Computed values

crystal; space group; functional; remark; highest zone-centre vibration of the computed cell [cm⁻¹]
tin silicide SnSi; Cm, monoclinic; GFN1-xTB (tight binding); -; 504.5
AlW2Ti; Imm2; EAM (force field); doubtful: it relaxed to a cell whose proportions differ from the given one's by over 8%; 332.4
Sn₆SiS₂O₆; R3m, rhombohedral; rVV10; -; 819.1
V-Cr compound VCr₃; Immm, orthorhombic; SevenNet-0 (machine-learned potential); -; 233.2